First-principles data

monoclinic LaTaO4, temperature: 300 by Boltzmann equation in r2SCAN => isotropic average of the lattice thermal conductivity at 300 K at the r2SCAN level 2.87 W/mK, smallest principal value of the lattice thermal conductivity tensor at 300 K from the Boltzmann transport equation with r²SCAN 1.83 W/mK, ratio of κL in the most conductive direction to that in the least conductive at 300 K (Boltzmann transport, r²SCAN) 2.25, average frequency-normalised phonon broadening at 300 K at the r2SCAN level 2.8 %, relative coherence contribution to the lattice thermal conductivity at 300 K (BTE, r2SCAN) 19.09 %
Cu2Pd3O8 (P-1, triclinic) by r2SCAN+U => incompressibility 80 GPa
RuPo2 (Pa-3, cubic), temperature: 600, bands: hse06, doping: 21 by Boltzmann transport at a constant relaxation time (r2SCAN's bands fitted to HSE06's, with spin-orbit coupling) => maximum n-type power factor at 600 K (τ = 10 fs) 5.6 μW/(cm K²), (S²σ)_max for electron doping along the highest-PF axis (CRTA, τ = 10 fs, T = 600 K) 5.6 μW/(cm K²), peak σS² along the most favorable axis relative to σS² along the least favorable axis at equal n-type doping (600 K) 1.0, thermoelectric power for 10²¹ holes/cm³ at 600 K assuming a constant relaxation time 148 uV/K, m*_cond (p = 10²¹ cm⁻³, T = 600 K) 1.24 mₑ, Nv*K* at 600 K for a hole density of 10²¹ cm⁻³ 3.7
ZnIrSbSeS (Pca21) by r2SCAN+rVV10 => shear modulus of elasticity 64 GPa, Young's modulus of elasticity 161 GPa
Sn2Ge (P4_2/ncm, tetragonal) by hybrid DFT (HSE06) => theoretical smallest direct band-gap energy Eg,dir 1.00 eV
Lu2O3 (Pbcn, orthorhombic) by DFT (r2SCAN) => ΔEf -3.80 eV per atom; vs measured: Lu2O3 (Ia-3): formation enthalpy -1878.2 kJ/mol (298.15 K)
MgTe7 (C2, monoclinic) by DFT (r2SCAN) => ΔEf -0.20 eV per atom
ScMgRuH6 (F-43m, cubic), spin-orbit: if heavy by isotropic Eliashberg theory in r2SCAN => superconducting critical temperature Tc from the isotropic Eliashberg equations 33.4 K
AgZn2GaO4 (I-42m, tetragonal) by Boltzmann equation in r2SCAN => relative coherence contribution to the lattice thermal conductivity at 300 K (BTE, r2SCAN) 5.65 %, ratio of κL in the most conductive direction to that in the least conductive at 300 K (Boltzmann transport, r²SCAN) 1.02, smallest principal value of the lattice thermal conductivity tensor at 300 K from the Boltzmann transport equation with r²SCAN 3.78 W/mK, average frequency-normalised phonon broadening at 300 K at the r2SCAN level 2.6 %, isotropic average of the lattice thermal conductivity at 300 K at the r2SCAN level 3.83 W/mK
DyTaN2Se (P3m1, trigonal) by DFT (r2SCAN) (remark: 4f moments left out) => net spin moment 0.00 μB per atom
HfTiO4 (P-1, triclinic) by r2SCANh => net spin moment 0.00 μB per atom
ScBr3 (R-3c, rhombohedral) by hybrid DFT (HSE06) => theoretical smallest direct band-gap energy Eg,dir 3.67 eV; vs measured: ScBr3 (R-3): optical gap 3.5 eV (p to d band edge, approximate, optical absorption)
AuGaO2 (P6_3/mmc, hexagonal) by r2SCAN+rVV10 => volume 11.9 A^3/atom
rhombohedral LaAlO3 by r2SCAN, from the elastic constants => polycrystalline longitudinal sound velocity 7.31 km/s, polycrystalline transverse sound velocity 4.12 km/s, ΘD (elastic) 604 K
K6NaCaSc(CN2)6 (P2/m) by Boltzmann equation in the hybrid HSE06 => coherence fraction κC/κL at 300 K (HSE06, BTE) 44.87 %, ratio of κL along the most conductive direction to that along the least conductive at 300 K (Boltzmann transport, HSE06) 1.57, min. principal κL (300 K, BTE, HSE06) 0.87 W/mK, average fractional linewidth Γ/ω at T = 300 K from the HSE06 phonon BTE 6.20 %, κl,avg (HSE06, T = 300 K) 1.12 W/mK
Cd3Se2S (Cc, monoclinic) by r2SCAN+rVV10 => highest principal lattice thermal conductivity (LTC) at 300 K from an r2SCAN phonon BTE calculation 5.30 W/mK
BiTeI (R-3m, rhombohedral), temperature: 600, bands: hse06, carriers: electrons, doping: 19 by strained cells' levels (r2SCAN, without spin-orbit coupling) => electron DP constant 3.8 eV
Cu8Al (I4/mmm, tetragonal) by DFT (r2SCAN) => volume 11.7 A^3/atom
Zr3NbN2 (Amm2), (131) surface by DFT-PBEsol => surface energy σ 2.41 J/m2
Dy3Au3Sb4 (I-43d, cubic) by DFT (r2SCAN) => shear modulus of elasticity 44 GPa, Young's modulus of elasticity 113 GPa
Ta2O3F3 (Pmna) by DFT (r2SCAN) => ΔEf -3.23 eV per atom
NaZnSb (Pnma, orthorhombic) by G0W0 with spin-orbit coupling => theoretical E_gap 0.73 eV
MnCO3 (P2/c) by r2SCAN+U => volumetric mass density 3.56 g/cm^3, energy relative to competing phases 35 meV per atom; vs measured: MnCO3 (hexagonal, R-3c): density 3.7 g/cm³ (298 K)
Zr2OsIrSb2 (P-4m2), (100) surface by DFT (r2SCAN) => surface energy σ 1.63 J/m2